First-principles data

[r2SCAN] barium copper indium germanide Ba2Cu4InGe3 (P-4m2): mean Bader charge (Ba) = 1.22 e, mean Bader charge (Cu) = -0.24 e, mean Bader charge (In) = 0.10 e, mean Bader charge (Ge) = -0.53 e
[r2SCAN] CaAu6Ga intermetallic (P4/mmm): mean Bader charge (Ca) = 1.49 e, mean Bader charge (Au) = -0.38 e, mean Bader charge (Ga) = 0.79 e
[r2SCAN] Ni4In intermetallic (I4/m): mean Bader charge (Ni) = -0.12 e, mean Bader charge (In) = 0.50 e
[r2SCAN] Y5Co2Ag2 (P-1): mean Bader charge (Y) = 1.43 e, mean Bader charge (Co) = -1.92 e, mean Bader charge (Ag) = -1.67 e
[r2SCAN+U] NiO20P4Ti4 (P21/c): mean Bader charge (Ni) = 1.43 e, mean Bader charge (Ti) = 2.46 e, mean Bader charge (P) = 3.91 e, mean Bader charge (O) = -1.34 e
[r2SCAN] As2P3SY6 (C2/m): mean Bader charge (Y) = 1.84 e, mean Bader charge (As) = -1.85 e, mean Bader charge (P) = -1.93 e, mean Bader charge (S) = -1.54 e
[r2SCAN] platinum manganese silicide Pt2MnSi (Cmcm): mean Bader charge (Pt) = -1.14 e, mean Bader charge (Mn) = 1.04 e, mean Bader charge (Si) = 1.23 e
[r2SCAN] barium titanium germanate (Ba2TiGe2O8) (P4bm): mean Bader charge (Ba) = 1.68 e, mean Bader charge (Ti) = 2.28 e, mean Bader charge (Ge) = 2.42 e, mean Bader charge (O) = -1.31 e
[r2SCAN] ScRh2Ge (I4/mmm): mean Bader charge (Sc) = 1.56 e, mean Bader charge (Rh) = -0.79 e, mean Bader charge (Ge) = 0.02 e
[r2SCAN] nickel tin telluride NiSnTe (Pmn21): mean Bader charge (Ni) = -0.24 e, mean Bader charge (Sn) = 0.49 e, mean Bader charge (Te) = -0.25 e
[r2SCAN] P2Pd4SbSr (P4/mmm): mean Bader charge (Sr) = 1.41 e, mean Bader charge (Pd) = -0.26 e, mean Bader charge (Sb) = 0.48 e, mean Bader charge (P) = -0.41 e
[r2SCAN+rVV10] GaSeBr7 (Pc): mean Bader charge (Ga) = 1.40 e, mean Bader charge (Se) = 0.80 e, mean Bader charge (Br) = -0.31 e
[r2SCAN+rVV10] Na2SnBr5 (Cmcm): mean Bader charge (Na) = 0.88 e, mean Bader charge (Sn) = 1.45 e, mean Bader charge (Br) = -0.64 e
[r2SCAN] MnZn4 intermetallic (C2/m): mean Bader charge (Mn) = 0.43 e, mean Bader charge (Zn) = -0.11 e
[r2SCAN] Ge(SO4)2 (R3): mean Bader charge (Ge) = 2.70 e, mean Bader charge (S) = 4.08 e, mean Bader charge (O) = -1.36 e
[r2SCAN] barium silver chromium selenide BaAgCrSe3 (P21/m): mean Bader charge (Ag) = 0.19 e, mean Bader charge (Ba) = 1.44 e, mean Bader charge (Cr) = 1.27 e, mean Bader charge (Se) = -0.97 e
[r2SCAN] niobium iron boride NbFe2B (Cmcm): mean Bader charge (Nb) = 1.16 e, mean Bader charge (Fe) = -0.10 e, mean Bader charge (B) = -0.97 e
[r2SCAN] Ru5GaAl6 intermetallic (Immm): mean Bader charge (Ru) = -2.34 e, mean Bader charge (Ga) = -0.32 e, mean Bader charge (Al) = 2.01 e
[r2SCAN] Rb2(HF)(BF4)F (Cm): mean Bader charge (Rb) = 0.93 e, mean Bader charge (B) = 2.52 e, mean Bader charge (H) = 0.73 e, mean Bader charge (F) = -0.85 e
[r2SCAN+rVV10] K3Na2P3Si (Cmce): mean Bader charge (K) = 0.75 e, mean Bader charge (Na) = 0.79 e, mean Bader charge (Si) = 1.63 e, mean Bader charge (P) = -1.82 e
[r2SCAN] Pd2Sn4Sb (R-3m): mean Bader charge (Pd) = -0.76 e, mean Bader charge (Sn) = 0.42 e, mean Bader charge (Sb) = -0.16 e
[r2SCAN] chromium titanium sulfide Cr2TiS4 (C2/m): mean Bader charge (Cr) = 1.35 e, mean Bader charge (Ti) = 1.60 e, mean Bader charge (S) = -1.07 e
[r2SCAN] CeCuAl (P-62m): mean Bader charge (Ce) = 1.19 e, mean Bader charge (Cu) = -1.34 e, mean Bader charge (Al) = 0.15 e
[r2SCAN] Fe3Pt4Zn (Pmmm): mean Bader charge (Fe) = 0.85 e, mean Bader charge (Pt) = -0.79 e, mean Bader charge (Zn) = 0.61 e